Simulation summary

1. monoclinic RuSeTe (P21/c): PBEsol transverse acoustic velocity v_T in polycrystalline form 3.059 km s⁻¹, Debye temperature from elastic constants 371.6 K
2. monoclinic O8Pd3Zn2 (C2/m): PBEsol transverse acoustic velocity v_T in polycrystalline form 2.056 km s⁻¹, Debye temperature from elastic constants 310.3 K
3. orthorhombic NbNi2Si2Ta (Pmn21): HSE06 transverse acoustic velocity v_T in polycrystalline form 3.213 km s⁻¹, Debye temperature from elastic constants 452.4 K
4. orthorhombic AlGa2In2P3S3 (Pmm2): PET-MAD-S 1.6 (machine-learned potential) transverse acoustic velocity v_T in polycrystalline form 2.623 km s⁻¹, Debye temperature from elastic constants 304.8 K
5. monoclinic K2MgSSe3Zr (Pm): PBEsol transverse acoustic velocity v_T in polycrystalline form 2.558 km s⁻¹, Debye temperature from elastic constants 290.0 K
6. orthorhombic Ag2BrCl2Cs (Cmcm): SevenNet-l3i5 (machine-learned potential) transverse acoustic velocity v_T in polycrystalline form 1.018 km s⁻¹, Debye temperature from elastic constants 103.8 K
7. Mo3Ag (Cmmm): PBEsol transverse acoustic velocity v_T in polycrystalline form 2.195 km s⁻¹, Debye temperature from elastic constants 295.6 K
8. tetragonal Nb8Ni3Pt (I4mm): MACE-MPA-0 (machine-learned potential) transverse acoustic velocity v_T in polycrystalline form 2.625 km s⁻¹, Debye temperature from elastic constants 347.3 K
9. orthorhombic As6SSeSn8 (Immm): SevenNet-0 (machine-learned potential) transverse acoustic velocity v_T in polycrystalline form 2.079 km s⁻¹, Debye temperature from elastic constants 235.8 K
10. La2Co2GeSi (P4mm): PBEsol transverse acoustic velocity v_T in polycrystalline form 2.152 km s⁻¹, Debye temperature from elastic constants 265.5 K
11. tetragonal Fe5ScTa4 (P4/mmm): PBEsol transverse acoustic velocity v_T in polycrystalline form 2.525 km s⁻¹, Debye temperature from elastic constants 349.9 K
12. Ti2Pt6CuAg3 (Cm): PET-OMAD-S (machine-learned potential) transverse acoustic velocity v_T in polycrystalline form 2.185 km s⁻¹, Debye temperature from elastic constants 296.1 K